Within PBEsol ΔSCF on r2SCAN+rVV10 geometries, a surface O atom (bonded to 2 Hf, and to Al of the adsorbate; 0.7 Å below the adsorbate-free surface's top heavy atom) beside the adsorbed product of the step O-H* + AlMe3 → O-AlMe2* + CH4 on (-111)-oriented monoclinic HfO₂ after surface hydroxylation (2.3 × 10¹⁴ terminal and 2.3 × 10¹⁴ bridging OH groups/cm²) (adsorbed at a surface density of 0.76 × 10¹⁴ per cm²) (remark: its lab check passed, but had no case like this; the product may have lower forms) is found to have a core-level O 1s binding energy (from the vacuum level of the adsorbate-free surface, calibrated to one measured line) of 535.28 eV and a core-level O 1s binding-energy shift (relative to the substrate's own line) of -0.07 eV.